{"formula": "amorphous InGaZnO4 (cooled at 3 K/ps)", "case": "O atom (bonded to 2 Ga and 2 Zn; 2.72 Å from the defect) at an O vacancy holding one H (charge -1; as H on metal; the missing O was bonded to 2 In, 1 Ga and 1 Zn; nearest metals Zn at 1.7 Å, Ga at 1.7 Å, In at 2.0 Å, In at 2.3 Å and Zn at 3.2 Å)", "xc": "LAK on r2SCAN geometries", "remark": "such values missed their lab check; a learned potential made the glass; it may ionize in a larger cell; metals trap two of the electrons, and in HSE06 such forms are almost never as stable as charge +1", "¹⁷O C_Q [MHz]": 3.34}
{"formula": "surface reaction BH3_ads → BH2_ads + H_ads on Rh(111) with 7.0 × 10¹⁴ cm⁻² of preadsorbed Cl", "case": "1.01 nm² cell", "xc": "rev-vdW-DF2", "B-H bond length in the transition state (breaking bond) [Å]": 2.02, "ν‡ (magnitude of the imaginary frequency, fixed slab) [1/cm]": 89, "net adsorbate charge at the transition state from Bader analysis [e]": 0.21}
{"formula": "bare (0001)-oriented β-Si3N4 surface", "case": "surface Si atom (bonded to 3 N, and to C of the adsorbate; 0.2 Å below the adsorbate-free surface's top heavy atom; one of 3 alike) beside reacted InMe3 (split into In (on N) and 3 × CH3 (on Si)), coverage 0.67 per nm²", "xc": "HSE06 ΔSCF on r2SCAN+rVV10 geometries", "remark": "its lab check passed, but had no case like this; the surface is metastable, as it has a lower form; other products may be lower", "EB(Si 2p3/2) (adsorbate-free surface E_vac = 0, calibrated to one experimental line) [eV]": 106.92, "EB(Si 2p3/2) − EB(substrate Si 2p3/2) [eV]": 0.11}
{"formula": "bare (110) face of molybdenum", "case": "H2 adsorbed on a full inhibitor layer of ethanol (bound by EtOH → C2H5O* + ½ H2; 5.9 per nm²), 1.54 nm² cell, gas at 10 Pa", "xc": "transition-state theory on optB88-vdW//r2SCAN+rVV10", "remark": "r2SCAN+rVV10 missed its lab check on layers' densities and losses; the reference surface relaxed to a lower form", "log10(equilibrium coverage) of the molecularly adsorbed species at 250 °C, as a fraction of sites and with reactions neglected": -6.6}
{"formula": "F2 on clean NiSi(010) (Pnma setting, b the shortest axis)", "case": "coverage 0.89 per nm², reacted: split into 2 × F (on Si), 1 F-F bond opened", "xc": "vdW-DF2", "remark": "the thin slab distorts; the surface is metastable, as it has a lower form", "shortest F_ads–Si_surf bond distance [Å]": 1.64}
{"formula": "isolated neutral Ti–Cu diatomic system", "case": "lowest electronic state found, head-on collision, by centre-of-mass energy", "xc": "scalar-relativistic ωB97M-V", "remark": "not checked against measurements", "distance of closest approach r0 at E = 1 eV [Å]": 1.821, "distance of closest approach r0 at E = 3 eV [Å]": 1.667, "distance of closest approach r0 at E = 10 eV [Å]": 1.419, "distance of closest approach r0 at E = 30 eV [Å]": 1.186, "distance of closest approach r0 at E = 100 eV [Å]": 0.934, "distance of closest approach r0 at E = 300 eV [Å]": 0.712}
{"formula": "atomic hydrogen incorporated interstitially in tetragonal WSi2 just below its Si-terminated (112) facet", "case": "the most weakly bound atom of an adsorbed layer of 9.7 H atoms/nm² (8 per cell), with the others left on the surface, most stable site up to 2.15 Å deep", "xc": "rev-vdW-DF2", "remark": "this method missed its lab check on pure metals", "energy with respect to surface-adsorbed H [eV]": 1.16}
{"formula": "a-In–Ga–Zn–O with cation ratio In:Ga:Zn = 2:1:1", "case": "O atom (bonded to 2 In and 1 Ga; 2.47 Å from the defect) at an O vacancy (charge 0; the missing O was bonded to 1 In and 2 Ga; nearest metals Ga at 1.6 Å, Ga at 1.6 Å, In at 2.1 Å, Zn at 3.2 Å and In at 3.2 Å)", "xc": "LAK on r2SCAN geometries", "remark": "such values missed their lab check; a learned potential made the glass", "¹⁷O C_Q [MHz]": 4.88}
{"formula": "[In(HSO4)(H2O)5]²⁺(aq) ⇌ [In(SO4)(H2O)5]⁺(aq) + H⁺(aq)", "case": "ligand, in any protonation state: sulfate", "xc": "r2SCAN-D4/SMD//B3LYP-D4 with 12 explicit outer waters", "remark": "the same calculation in ωB97M-V/SMD missed its lab check; the method's mean absolute error on like measurements is 2.6 log units", "dissociation constant (pKa, 25 °C)": -5.2}
{"formula": "lone Bi atom on a substrate-free h-BN monolayer having a single vacancy at an B site", "xc": "r2SCAN+rVV10", "remark": "this method missed its lab check; the saddle is unconfirmed", "energy at the penetration transition state, referenced to the free atom [eV]": -0.21, "saddle-point energy for Bi permeation through the sheet, relative to bulk Bi [eV]": 2.34, "energy difference between the penetration transition state and an adatom on the pristine sheet, positive if the transition state is higher [eV]": -0.03}
{"formula": "bare W(110) following hydrogen adsorption, 28.3 × 10¹⁴ cm⁻² H added", "case": "0.85 nm² cell", "xc": "r2SCAN+rVV10", "Q_Bader (mean) of added H bound to 2 W [e]": -0.27, "mean H-W bond length for added H bonded to 2 W [Å]": 1.864}
{"formula": "the gas-phase reaction Be(OEt)2 → Be(OH)(OEt) + C2H4", "xc": "transition-state theory on PBE0-D3(BJ)", "remark": "not checked against measurements", "log10 of the high-pressure-limit unimolecular rate constant k∞ in s⁻¹ at 200 °C": -16.1, "log10 of the high-pressure-limit unimolecular rate constant k∞ in s⁻¹ at 300 °C": -10.9, "log10 of the high-pressure-limit unimolecular rate constant k∞ in s⁻¹ at 400 °C": -7.2}